Simulation summary

Within HSE06, CsBiSe2 (space group C2/c) is found to have a theoretical direct band gap of 2.37 eV.
Within r2SCAN+rVV10, AgPN2 (space group I-4m2) is found to have a magnetization M of 0.00 μB per atom.
Within r2SCAN, ReRhSi (space group Pnma) is found to have a mass density of 13.06 g/cm³, an E_hull (compound itself excluded from the hull) of 183 meV/atom, an E_coh of 6.26 eV per atom and a total density of states (TDOS) at E_F of 0.38 per eV per atom.
Within r2SCAN, BiTaO4 (space group I41/amd) is found to have a formation energy per atom of -2.24 eV per atom.